First-principles data

Task: estimate the DFT (r2SCAN) result for BaGe2P2 [P42mc, no. 105] (T/K = 600).
Answer: cutoff frequency for 50% of the phonon heat transport 30 cm^-1 and cutoff frequency for 90% of the phonon heat transport 88 cm^-1

Q: What does r2SCAN+rVV10 give for Ba4OBr6 [P63mc, no. 186] (T/K = 300)?
A: The cutoff frequency for 50% of the phonon heat transport is 24 cm^-1 and the cutoff frequency for 90% of the phonon heat transport is 100 cm^-1.

Task: estimate the DFT (r2SCAN) result for CuPS3 [P42/mnm, no. 136] (T/K = 600).
Answer: cutoff frequency for 50% of the phonon heat transport 37 cm^-1 and cutoff frequency for 90% of the phonon heat transport 62 cm^-1

Task: estimate the DFT (r2SCAN) result for MgP2 [Pna21, no. 33] (T/K = 300).
Answer: cutoff frequency for 50% of the phonon heat transport 56 cm^-1 and cutoff frequency for 90% of the phonon heat transport 120 cm^-1

Q: What does r2SCAN+U give for BiMgCo3O8 [R-3m, no. 166] (T/K = 300)?
A: The cutoff frequency for 50% of the phonon heat transport is 80 cm^-1 and the cutoff frequency for 90% of the phonon heat transport is 229 cm^-1.

Q: What does DFT (r2SCAN) give for CuAuSe2S2 [P21/m] (at 300 K)?
A: The cutoff frequency for 50% of the phonon heat transport is 35 cm^-1 and the cutoff frequency for 90% of the phonon heat transport is 72 cm^-1.

Q: What does DFT (r2SCAN) give for CeHo3S6 [P21/m] (at 600 K)?
A: The cutoff frequency for 50% of the phonon heat transport is 42 cm^-1 and the cutoff frequency for 90% of the phonon heat transport is 101 cm^-1.

Task: estimate the r2SCAN+rVV10 result for LiHgPO4 [P-421m, no. 113] (T/K = 300).
Answer: cutoff frequency for 50% of the phonon heat transport 50 cm^-1 and cutoff frequency for 90% of the phonon heat transport 142 cm^-1

Q: What does DFT (r2SCAN) give for Er3Au3Sb4 [I-43d, no. 220] (T/K = 600)?
A: The cutoff frequency for 50% of the phonon heat transport is 25 cm^-1 and the cutoff frequency for 90% of the phonon heat transport is 69 cm^-1.

Q: What does DFT (r2SCAN) give for Sc3Al5O12 [Ia-3d, no. 230] (T/K = 300)?
A: The cutoff frequency for 50% of the phonon heat transport is 74 cm^-1 and the cutoff frequency for 90% of the phonon heat transport is 257 cm^-1.

Task: estimate the DFT (r2SCAN) result for sillenite-type Bi12SiO20 (T/K = 300).
Answer: cutoff frequency for 50% of the phonon heat transport 30 cm^-1 and cutoff frequency for 90% of the phonon heat transport 263 cm^-1

Q: What does DFT (r2SCAN) give for Rb2Li2SiO4 [P-1, no. 2] (T/K = 300)?
A: The cutoff frequency for 50% of the phonon heat transport is 46 cm^-1 and the cutoff frequency for 90% of the phonon heat transport is 236 cm^-1.